Simulation summary

With HISS, we obtain for a (010)-oriented film of ordered Mg0.2Cd0.8Se (around 9 Å thick, {110} surface in the parent cubic setting, substitutional S on the outermost Se sites) an electron affinity of 3.8 eV.
With HSE, we obtain for a (11-20) slab of YTlSSe (space group P63mc) (4.0 Å slab) an electron affinity of 2.6 eV.